Q: What does r2SCAN give for the (10-11) surface of Pd3Se2 (R32)?
A: The work function is 4.87 eV.

Task: estimate the r2SCAN result for Mg2Ag5Cd5 (C2/m, No. 12).
Answer: phonon-limited resistivity at 300 K 5.4 μΩ cm

Task: estimate the G0W0 from r²SCAN (with r²SCAN's spin-orbit coupling added) result for Al2GeTe (I-42d).
Answer: calculated least direct gap by G0W0 with spin-orbit coupling 1.74 eV and calculated excess of the least direct gap over the band gap by G0W0 with spin-orbit coupling 0.00 eV

Task: estimate the r2SCAN result for GaSn2Bi (R3m, No. 160).
Answer: shear modulus 23 GPa and Young's modulus 59 GPa

Q: What does r²SCAN+rVV10, for the best-conducting or the mean polarisation give for koutekite (Cu5As2) (remark: above a zero of ε1 at 1.57 eV that is too damped to count)?
A: The energy of the lowest plasmon for the best-conducting or the mean polarisation is 16.95 eV.

Task: estimate the r²SCAN+rVV10 result for Ag3SbTe3 (R-3, No. 148).
Answer: formation energy -0.06 eV/atom

Task: estimate the r2SCAN result for Hf4RhHg (P4/mmm, No. 123).
Answer: formation energy -0.42 eV/atom

Task: estimate the r2SCAN result for YTa3O9 (P21/m, No. 11).
Answer: lattice thermal conductivity in r2SCAN at 300 K in the best direction 8.20 W/(m K)